Computed values

Calculations on LaCo6As4 (#187) with DFT-r2SCAN yield a minimum Co–As interatomic distance of 2.36 Å and a minimum La–As interatomic distance of 2.96 Å.
With r2SCAN+rVV10, we obtain for C3H6LiO7P (#2) a band-gap shift per unit pressure of -77.0 meV/GPa, a computed hydrostatic deformation potential of the gap (dE_g/dlnV) of 1.28 eV, a computed volume deformation potential of the minimum direct band gap of 0.94 eV and a bulk modulus under hydrostatic loading of 16.6 GPa.
With r2SCAN+rVV10, we obtain for C12H15Cl3NO5P (P21) a heat of formation of -0.4 eV atom⁻¹.
Calculations on HfCr2Ga4 (I4/mmm) with DFT-r2SCAN yield a heat of formation of -0.2 eV atom⁻¹.
With DFT-r2SCAN, we obtain for Co2TaAl (#123) a real part of the dielectric function at 633 nm of 16 and an imaginary part of the relative permittivity at 633 nm of 15.
With DFT-r2SCAN, we obtain for Cu12Ga3Ge (#123) an incompressibility of 147 GPa.
With DFT-r2SCAN, we obtain for Ca2Zn4Ga3Sn (#115) an average Bader volume per Ca atom of 14.8 Å3, an average Bader volume per Zn atom of 19.1 Å3, an average Bader volume per Ga atom of 22.0 Å3 and an average Bader volume per Sn atom of 26.4 Å3.
With DFT-r2SCAN, we obtain for La2Cu3Si3 (Amm2) a color coordinate L* of 73, an a* coordinate in CIELAB color space of -1, a b* of 0.00 and a CIELAB chroma C* of 1.